{"compound": "Ca4Bi2Sb", "space_group": "I-42d", "system": "neutral Sb-on-Bi antisite, 28-atom cell, from the pure elements", "method": "MS-PBEl", "remark": "doubtful: it includes the strain energy of another functional's geometry", "defect formation energy [eV]": -0.33}
{"compound": "Sc3Ir3Ge2Si", "space_group": "P31m", "system": "neutral Ge vacancy, 27-atom cell, from the pure elements", "method": "PET-MAD-S 1.6 (machine-learned potential)", "defect formation energy [eV]": 2.54}
{"compound": "Mg2Pd5Au5", "space_group": "C2/m, #12", "system": "neutral Pd-on-Mg antisite defect (PdMg), 36-atom supercell, referenced to the pure elements", "method": "HSE", "remark": "doubtful: it includes the strain energy of another functional's geometry", "defect formation energy [eV]": 1.77}
{"compound": "Y3Ir2NiAl3", "space_group": "P31m", "system": "neutral Y vacancy, 27-atom cell, from the pure elements", "method": "GGA-PBEsol", "defect formation energy [eV]": 3.97}
{"compound": "RuCo2Cu", "space_group": "P4/mmm, #123", "system": "neutral Co monovacancy (VCo), 32-atom supercell, referenced to the pure elements", "method": "r²SCAN", "defect formation energy [eV]": 1.90}
{"compound": "UCoAs2", "space_group": "P4/nmm, #129", "system": "neutral Co-on-U antisite defect (CoU), 32-atom supercell, referenced to the pure elements", "method": "GGA-PBEsol", "remark": "doubtful", "defect formation energy [eV]": 2.66}
{"compound": "Ta4NbV3C4", "space_group": "P3m1", "system": "neutral C interstitial, 48-atom cell, from the pure elements", "method": "vdW-DF2", "remark": "doubtful: it includes the strain energy of another functional's geometry", "defect formation energy [eV]": -0.02}
{"compound": "In2BPAs2", "space_group": "Imm2, #44", "system": "neutral P self-interstitial (P_i), 30-atom supercell, referenced to the pure elements", "method": "r²SCAN", "defect formation energy [eV]": -1.07}
{"compound": "HfZr2SnSe8", "space_group": "P-3m1", "system": "neutral Hf vacancy, 48-atom cell, from the pure elements", "method": "SG4", "remark": "doubtful: it includes the strain energy of another functional's geometry", "defect formation energy [eV]": 6.03}
{"compound": "GaAl5P3As3", "space_group": "Pmm2, #25", "system": "neutral P monovacancy (VP) (site 2 of 3), 24-atom supercell, referenced to the pure elements", "method": "SevenNet-l3i5 (machine-learned potential)", "defect formation energy [eV]": 3.98}
{"compound": "Ti5Rh3", "space_group": "Im-3m", "system": "neutral Rh vacancy, 32-atom cell, Rh-rich", "method": "r2SCAN+SOC", "remark": "doubtful: it includes the strain energy of another functional's geometry", "defect formation energy [eV]": 2.88}
{"compound": "TaVMoC2", "space_group": "R3m, #160", "system": "neutral Mo-on-vanadium antisite defect (Mo_V), 35-atom supercell, referenced to the pure elements", "method": "GGA-PBEsol", "defect formation energy [eV]": 1.18}
{"compound": "Nb8Al", "space_group": "Fmmm", "system": "neutral Nb-on-Al antisite, 36-atom cell, Al-rich", "method": "r²SCAN", "defect formation energy [eV]": 0.53}
{"compound": "Hf3TiC2N2", "space_group": "P4/mmm", "system": "neutral Ti vacancy, 32-atom cell, from the pure elements", "method": "HSE", "remark": "doubtful: it includes the strain energy of another functional's geometry", "defect formation energy [eV]": 3.44}
{"compound": "ordered ZnSe0.25Te0.75", "space_group": "P-43m, #215", "system": "neutral Te self-interstitial (Te_i), 32-atom supercell, referenced to the pure elements", "method": "MS1", "remark": "doubtful: it includes the strain energy of another functional's geometry", "defect formation energy [eV]": 2.26}
{"compound": "Mg4Pd3Au", "space_group": "R-3m", "system": "neutral Pd vacancy (site 2 of 2), 32-atom cell, from the pure elements", "method": "r²SCAN", "defect formation energy [eV]": 1.34}